SrPbTi2O6 (Pmm2, no. 25) by HSE06 → calculated band gap 3.4 eV [observed: Pb0.5Sr0.5TiO3 (alloy): optical gap 3.55 eV (film)]
Ga4TeS3 (P3m1, no. 156), under biaxial strain of -1.5% in the (0001) plane by ωB97X → calculated band gap 5.0 eV
BeHg3S4 (P-43m) by r2SCAN → calculated band gap 0.7 eV
CaMg3Se4 (Cm, no. 8), -1.2% [010] uniaxial strain by PBEsol → calculated band gap 2.5 eV
LiCdSeCl (R3m) by HSE06 → calculated band gap 2.5 eV
SnHg3Se2Te2 (Fmm2, no. 42) by PBEsol → calculated band gap 0.0 eV
Nb6Pt3CuNi2 (C2/m, no. 12), P = 20 GPa by r2SCAN → calculated band gap 0.0 eV
LaPd2Ga (P63/mmc, no. 194), cell parameters taken from ScPd2Ga by HSE06 → calculated band gap 0.0 eV
HgGeS (P3m1, no. 156), under biaxial strain of -1.2% in the (0001) plane by HSE06 → calculated band gap 0.9 eV
TiCu3 (Fm-3m) by rSCAN → calculated band gap 0.0 eV
SrPdH6 (R-3m, no. 166) by HLE17 → calculated band gap 2.5 eV
Ca2OTe (P4/nmm, no. 129) by HSE06 → calculated band gap 2.8 eV
PdCuIn4 (I422, no. 97) by HSE06 → calculated band gap 0.0 eV
GaAl2P3 (I-4m2, no. 119), +2.4% [001] uniaxial strain by PBEsol+SOC → calculated band gap 1.3 eV
CaMgAgY (F-43m), +3.6% uniaxial strain along [110] by HSE06 → calculated band gap 0.0 eV
CaCo2SiGe (Fmm2) by PBEsol+DMFT → calculated band gap 0.0 eV
CaV2O6 (C2/m, no. 12), under biaxial strain of -3% in the (001) plane by HSE06 → calculated band gap 4.6 eV
AlB3Sb2As2 (Cm) by B3LYP+SOC → calculated band gap 0.9 eV
TiNbGe2As2 (P4mm, no. 99) by LDA → calculated band gap 0.0 eV
PbSn4Te5 (C2/m, no. 12) by PBEsol → calculated band gap 0.0 eV
Be2SnSiAs4 (I-4, no. 82) by HISS → calculated band gap 1.7 eV
TiPtSi (F-43m, no. 216), P = 8 GPa by HSE06 → calculated band gap 1.7 eV
HgSnS2 (P63mc, no. 186) by HSE06 → calculated band gap 1.0 eV
Nb2AsP (R3m, no. 160) by HSE12s → calculated band gap 0.0 eV